Calculated properties

## Sr5S4Se (C2/m)
DFT-PBEsol results
E$_{form}$: -2.18 eV/atom

## Ba$_3$SrO$_4$ (Cmmm, orthorhombic)
optPBE-vdW results
E$_{form}$: -2.84 eV/atom

## AlSnCu (Ima2, orthorhombic)
OFR2 results
E$_{form}$: 0.02 eV/atom

## NaMgP (P$\bar{6}$m2, hexagonal)
DFT-PBEsol results
E$_{form}$: -0.40 eV/atom

## As$_2$S$_2$Se (R3m, rhombohedral)
HSE06+D3(BJ) results
E$_{form}$: -0.13 eV/atom

## Ca$_2$MgZnGa$_4$Al$_2$ (C222, orthorhombic)
DFT-r2SCAN results
E$_{form}$: -0.42 eV/atom

## Mg$_3$GeO (Pm$\bar{3}$m, cubic)
SOGGA results
E$_{form}$: -1.11 eV/atom

## Al$_2$ScPd$_3$ (P4/mmm, tetragonal)
r2SCAN+SOC results
E$_{form}$: -0.91 eV/atom

## YCu2P2 (P-3m1)
PET-MAD-S 1.6 (machine-learned potential) results
E$_{form}$: -0.86 eV/atom

## Pd$_3$B (P6$_3$22, hexagonal)
PET-OMAD-S (machine-learned potential) results
E$_{form}$: -0.27 eV/atom

## Hf2SnVO8 (Cmm2)
DFT-r2SCAN results
E$_{form}$: -2.95 eV/atom

## RbAuTe (P6$_3$/mmc, hexagonal)
PBEsol+D3(BJ) results
E$_{form}$: -0.56 eV/atom

## TaTi$_3$C$_2$N$_2$ (I4/mmm, tetragonal)
mBEEF results
E$_{form}$: -1.31 eV/atom

## half-Heusler HfRhAs (F-43m)
SCAN results
E$_{form}$: -1.15 eV/atom

## Zr$_6$CB$_5$ (P4/mmm, tetragonal)
DFT-r2SCAN results
E$_{form}$: -0.54 eV/atom

## Ba$_2$Lu$_2$O$_5$ (P4/mmm, tetragonal)
DFT-PBEsol results
E$_{form}$: -3.13 eV/atom

## Al$_4$PAs$_2$Sb (I$\bar{4}$2m, tetragonal)
DFT-r2SCAN results
E$_{form}$: -0.54 eV/atom

## WTaNb2C2 (P3m1)
WC results
remark: doubtful: it includes the strain energy of another functional's geometry
E$_{form}$: -0.49 eV/atom

## Mg5ZnO6 (P-3m1)
DFT-r2SCAN results
E$_{form}$: -2.73 eV/atom

## inverse Heusler Ti$_2$CoGe
SevenNet-0 (machine-learned potential) results
E$_{form}$: -0.34 eV/atom

## Li$_2$ZnI$_4$ (lithium zinc iodide) (Cmmm, orthorhombic)
r2SCAN+D3(BJ) results
E$_{form}$: -1.24 eV/atom

## LaScInN3 (Imm2)
r2SCAN+rVV10 results
E$_{form}$: -1.20 eV/atom

## CsRbLi$_2$I$_4$ (Imm2, orthorhombic)
DFT-r2SCAN results
E$_{form}$: -1.69 eV/atom

## Sc$_2$GeN (P6$_3$/mmc, hexagonal)
MACE-MPA-0 (machine-learned potential) results
E$_{form}$: -1.32 eV/atom